Calculated properties

DFT (r2SCAN) predicts that RbPtOsO6 (Imma) has a V/N of 14.2 Å^3/atom.
r²SCAN+rVV10 predicts that NaTlInCl6 (P-31c) has a formation energy from the elements of -1.41 eV/atom.
r²SCAN+U gives Na2TiO2F (C2/m) a formation energy relative to the convex hull of 5 meV atom⁻¹ and a ρ of 3.55 g/cm3.
DFT (r2SCAN) predicts that Sm3InS6 (Pnnm) has a c-axis electron effective mass of 0.33 m0, a me* along a of 0.60 m0 and an electron effective mass along b of 1.4 m0.
DFT (r2SCAN) predicts that PrPS (Pnma) has a formation energy from the elements of -1.80 eV/atom.
DFT (r2SCAN) gives Th3Al2C2 (I4/mmm) a real permittivity ε′ at 633 nm of -0.79 and an imaginary dielectric function ε2(633 nm) of 24.
DFT (r2SCAN) predicts that LaMg2Ga2 (I4/mmm) has a Ga–Ga nearest-neighbor distance of 2.47 Å, a Mg–Ga nearest-neighbor distance of 2.78 Å and a La–Ga nearest-neighbor distance of 3.37 Å.
DFT (r2SCAN) gives ZrRh6Ga5 (Cmmm) an interband imaginary permittivity ε″ at 0.5 eV of 34, an interband imaginary permittivity ε″ at 0.75 eV of 24, an interband imaginary permittivity ε″ at 1 eV of 27, an interband imaginary permittivity ε″ at 1.25 eV of 24, an interband imaginary permittivity ε″ at 1.5 eV of 20 and an interband imaginary permittivity ε″ at 2 eV of 17.
r²SCAN+rVV10 gives Rb3PaPu3S8 (R-3m) an in-plane (ab) electron effective mass of 38 m0.
DFT (r2SCAN) gives Ba5Cu (Cm) a Ba–Cu nearest-neighbor distance of 3.25 Å and a Ba–Ba nearest-neighbor distance of 4.24 Å.
DFT (r2SCAN) predicts that Ac2BrF5 (Immm) has a c-axis electron effective mass of 0.39 m0, a me* along a of 0.41 m0 and an electron effective mass along b of 0.60 m0.
r²SCAN+rVV10 predicts that In4Sn2Bi5 (C2/m) has a V/N of 31.0 Å^3/atom.
r²SCAN+rVV10 gives Rb3AgS2 (Ibam) an energy offset between the first and second valence bands of 0.03 eV.
DFT (r2SCAN) gives SrAg2Zn9 (R-3m) a K0 of 80 GPa.
DFT (r2SCAN) predicts that Ag3AuSe3 (P-1) has an average partial charge on silver by Bader partitioning of 0.36 e, an average partial charge on gold by Bader partitioning of 0.01 e and an average partial charge on selenium by Bader partitioning of -0.36 e.
r²SCAN+rVV10 predicts that Ba2YSe3 (P-3m1) has a ρλ along the worst axis of 111 ×10⁻¹⁶ Ω m².